First-principles data

formula & space group & system & method & result \\
\hline
corundum (Al$_{2}$O$_{3}$) & - & substitutional Nb on the Al site, charge -1, 3 unpaired electrons & PBEsol & nearest-neighbor Nb–O distance (3 O atoms) 2.10 Å; harmonic niobium–oxygen stretch constant for the 3 closest oxygen atoms 12.1 eV/Å²; Nb–O distance (4th to 6th nearest O atoms) 2.16 Å; radial spring constant between niobium and the 4th to 6th closest oxygen atoms 8.8 eV/Å² \\
monoclinic HfO$_{2}$ & - & substitutional Nb on the Hf site, charge +1 & r2SCAN & d(Nb–O) for the 4th nearest O atom 2.07 Å; k$_{stretch}$(Nb–O) for the 4th nearest O 3.8 eV/Å²; d(Nb–O) for the 5th nearest O atom 2.08 Å; k$_{stretch}$(Nb–O) for the 5th nearest O 4.2 eV/Å²; d(Nb–O) for the 6th nearest O atom 2.19 Å; k$_{stretch}$(Nb–O) for the 6th nearest O 1.2 eV/Å² \\
ZnInGaO4 & R3m & Nb on Ga's site, ordered model, charge +2 & r2SCAN & nearest-neighbor Nb–O distance (3 O atoms) 1.89 Å; harmonic niobium–oxygen stretch constant for the 3 closest oxygen atoms 18.2 eV/Å²; Nb–O distance (4th to 5th nearest O atoms) 1.98 Å; radial spring constant between niobium and the 4th to 5th closest oxygen atoms 8.4 eV/Å² \\
wurtzite ZnO & - & substitutional Nb on the Zn site, charge +3 & HSE06 & nearest-neighbor Nb–O distance (4 O atoms) 1.86 Å; harmonic niobium–oxygen stretch constant for the 4 closest oxygen atoms 23.2 eV/Å² \\